An O atom (bonded to 3 Ga at 1.88 to 1.89 Å) in amorphous phase of In-Ga-Zn-O with 1:2:1 cation stoichiometry (sample 2, generated by quenching, no defect introduced) was studied in LAK on r2SCAN geometries (remark: such values missed their lab check; a learned potential made the glass), where its oxygen-17 quadrupolar coupling C_Q equals 5.33 MHz.
Within LAK on r2SCAN geometries, an O atom (bonded to 1 In, 1 Ga and 1 Zn; to 1 In, 1 Ga and 2 Zn without the defect; 1.51 Å from the defect) at interstitial H (charge -1; as a hydroxyl; nearest metals Ga at 2.3 Å, Zn at 2.4 Å, Zn at 2.5 Å, Ga at 2.6 Å and In at 2.8 Å) in amorphous phase of In-Ga-Zn-O with 1:1:2 cation stoichiometry (remark: such values missed their lab check; a learned potential made the glass; metals trap two of the electrons, and in HSE06 such forms are almost never as stable as charge +1; includes a lasting rearrangement of the glass; the sign means little, as η is near 1) is found to have an oxygen-17 quadrupolar coupling C_Q of 2.25 MHz.
Within LAK on r2SCAN geometries, an O atom (bonded to 1 In, 1 Ga and 1 Zn; 3.75 Å from the defect) at an O vacancy (charge +2; the missing O was bonded to 3 Ga; nearest metals Ga at 2.3 Å, Ga at 2.6 Å, Ga at 2.8 Å, Ga at 2.8 Å and Zn at 2.9 Å) in amorphous phase of In-Ga-Zn-O with 1:3:2 cation stoichiometry (remark: such values missed their lab check; a learned potential made the glass) is found to have an oxygen-17 quadrupolar coupling C_Q of 4.67 MHz.
An O atom (bonded to 3 Zn; 3.05 Å from the defect) at an O vacancy (charge +2; the missing O was bonded to 4 Zn; nearest metals Zn at 2.2 Å, Zn at 2.3 Å, Zn at 2.5 Å, Zn at 2.6 Å and Zn at 2.7 Å) in amorphous phase of In-Ga-Zn-O with 1:3:6 cation stoichiometry was studied in LAK on r2SCAN geometries (remark: such values missed their lab check; a learned potential made the glass; the sign means little, as η is near 1), where its oxygen-17 quadrupolar coupling C_Q equals 4.55 MHz.